Task: estimate the an optimally tuned hybrid (PBE-based) result for Pb$_{2}$TiO$_{6}$ (No. 60).
Answer: tuned share of exact exchange at short range 18.6 % and spread of the Wannier function that it's tuned on 1.03 Å²

Task: estimate the r²SCAN result for cubic ZrOS.
Answer: bulk modulus 143 GPa

Task: estimate the r²SCAN result for NiRhPt$_{2}$(101) surface (No. 123).
Answer: work function 4.95 eV

Q: What does PET-MAD, in a cluster expansion on structures that the potential relaxed and DFT didn't give for kesterite Cu$_{2}$BeSnS$_{4}$ (pair: Be Cu)?
A: The disordering temperature by a learned potential's cluster expansion is 870 K, the temperature of full disorder by a learned potential's cluster expansion is 940 K, the share of antisites at 1000 K by a learned potential's cluster expansion is 66.7 % and the ordering energy by a learned potential's cluster expansion is 26 meV per atom.

Task: estimate the the study of adsorption in HSE06 (starting from r2SCAN's structures) result for Hf$_{2}$TaMoC$_{4}$(10-10) surface (No. 194).
Answer: adsorption energy of H by HSE06 -0.85 eV, adsorption energy of N by HSE06 -1.09 eV and adsorption energy of H less that of N by HSE06 0.24 eV

Task: estimate the the study of a defect (r2SCAN, against HSE06's band edges) result for the V$_{O}$ defect in Hf$_{3}$GeO$_{8}$ (No. 121).
Answer: defect's formation energy in mid-gap, under the growth that favours it 1.48 eV

Task: estimate the r²SCAN result for NaGa$_{2}$HfSiN$_{5}$ (No. 6).
Answer: calculated band gap 1.30 eV

Task: estimate the PBE0 result for SrSi4O9 (P21).
Answer: calculated least direct gap 7.43 eV, density 2.86 g/cm³ and energy above competing phases 38 meV/atom

Task: estimate the r2SCAN+rVV10 result for Hg$_{10}$TcSiSe$_{4}$S$_{8}$(110) surface (No. 1) (remark: perhaps lowered by a distortion).
Answer: surface energy 0.29 J/m²

Q: What does r²SCAN give for the (001) surface of Hg3Zn3Se4S2 (I-42d)?
A: The surface energy is 0.35 J/m².

Q: What does r2SCAN+rVV10 give for KSr$_{2}$YPtZn$_{3}$ (No. 187) (remark: the magnetic order is undecided)?
A: The largest atomic moment is 0.02 μB, the magnetisation is 0.01 T and the size of the spin polarisation at Fermi level is 17 %.

Task: estimate the r²SCAN result for Ti6O (P-31c).
Answer: density 4.73 g/cm³, energy above competing phases -13 meV/atom, cohesive energy 5.31 eV/atom and states at Fermi level 0.53 per eV per atom

Task: estimate the r2SCAN+rVV10 result for Zn$_{3}$Al$_{2}$Ge$_{3}$As$_{8}$ (No. 217).
Answer: density 4.92 g/cm³, energy above competing phases 46 meV/atom and cohesive energy 3.34 eV/atom

Task: estimate the r²SCAN result for MoO$_{3}$(210) surface (No. 26).
Answer: surface energy 0.20 J/m²

Task: estimate the r²SCAN result for NaMo$_{2}$O$_{5}$ (No. 2).
Answer: volume 11.9 Å³ per atom

Q: What does a learned potential (on structures that it relaxed and DFT didn't) give for Mg$_{11}$Al$_{6}$Ti$_{6}$O$_{32}$ (No. 12) (ion: Cu, by: interstitial, directions: 1)?
A: The migration barrier for interstitial Cu along the easiest path, by a learned potential is 3.21 eV.

Q: What does r2SCAN+rVV10 give for the (001) surface of NpB6O12 (C2/c)?
A: The semilocal electron affinity is 5.87 eV and the semilocal ionisation energy is 6.90 eV.

Task: estimate the DD-RSH-CAM with spin-orbit coupling result for CaTh$_{4}$(AsO$_{4}$)$_{6}$ (No. 5).
Answer: calculated band gap 7.59 eV

Task: estimate the r²SCAN result for Sr$_{3}$BiCuTi$_{3}$O$_{12}$ (No. 9).
Answer: largest atomic moment 0.92 μB and lead of parallel spins over the best other order -161 meV per magnetic atom

Task: estimate the r²SCAN result for Zn$_{2}$NCl (No. 33).
Answer: density 4.44 g/cm³, energy above competing phases -109 meV/atom and cohesive energy 2.90 eV/atom

Q: What does r2SCAN+rVV10 give for ordered BiSe$_{0.5}$S$_{1.5}$(001) surface (No. 36)?
A: The surface energy is 0.29 J/m².

Q: What does r²SCAN give for Nd$_{2}$Ge$_{3}$O$_{9}$ (No. 2)?
A: The electron mass in the lightest direction is 0.40 mₑ, the electron mass in the heaviest direction is 0.55 mₑ, the electrons' distance to the next band at their edge is 1.74 eV, the electrons' least distance to the next band, among the states near their edge is 1.47 eV, the distance from the electrons' edge to the other spin's is 0.00 eV and the hole mass in the lightest direction is 1.53 mₑ.

Task: estimate the r2SCAN+rVV10 result for Ta2Te3 (C2/m).
Answer: density 9.34 g/cm³, energy above competing phases -20 meV/atom, cohesive energy 5.26 eV/atom and states at Fermi level 0.32 per eV per atom

Q: What does r²SCAN give for Ta$_{3}$In (No. 129)?
A: The energy of formation is 0.09 eV per atom.

Task: estimate the r²SCAN result for TlBiMoO$_{5}$ (No. 2).
Answer: net moment 0.00 μB per atom

Task: estimate the r²SCAN result for Sc$_{8}$InS$_{4}$(211) surface (No. 87).
Answer: surface energy 1.11 J/m²

Q: What does r²SCAN give for CuBe$_{3}$AlO$_{5}$(11-20) surface (No. 160)?
A: The surface energy is 1.55 J/m².

Q: What does r2SCAN+rVV10 give for LiTl$_{2}$In$_{3}$F$_{12}$ (No. 14)?
A: The bulk modulus is 37 GPa.

Task: estimate the r2SCAN+U result for Ba$_{2}$Ga$_{2}$O$_{5}$ (No. 74).
Answer: volume 14.4 Å³ per atom

Task: estimate the r²SCAN result for Hf$_{16}$Ni$_{31}$HgAl$_{16}$ (No. 119).
Answer: calculated band gap 0.00 eV

Q: What does GGA-PBEsol give for Li$_{11}$Ti$_{24}$N$_{36}$ (No. 47)?
A: The volume is 9.2 Å³ per atom.

Task: estimate the r²SCAN result for the neutral V$_{Ca}$ defect in Ca$_{6}$Sn$_{2}$O (No. 225).
Answer: change of the net moment by a vacancy 0.15 μB